First-principles data

We ran r2SCAN on Pb1 Pr2 Zn5 (Cmcm) and found that its colour parameter L* is 77, its a* coordinate in CIELAB color space is -1, its CIELAB b* is -5 and its CIELAB chroma C* is 5. When Ge1 Mn8 (Fmmm) is calculated with r2SCAN, the elastic constant C44 is 75.1 GPa, the elastic constant C55 is 35.7 GPa and the elastic constant C66 is 84.4 GPa. When C11H14N4O5 (P-1) is calculated with HSE06, the computed band-gap energy is 4.3 eV. We ran r2SCAN on Ca1 La3 Rh2 Si6 (P6/mmm) and found that its per-atom electron population of the occupied La(5d) states is 2.1, its EF-referenced center of mass of the occupied La 5d partial DOS is -2.52 eV, its per-atom electron population of the occupied La(4f) states is 0.2, its EF-referenced center of mass of the occupied La 4f partial DOS is -1.71 eV, its per-atom electron population of the occupied Rh(4d) states is 8.4 and its EF-referenced center of mass of the occupied Rh 4d partial DOS is -2.51 eV.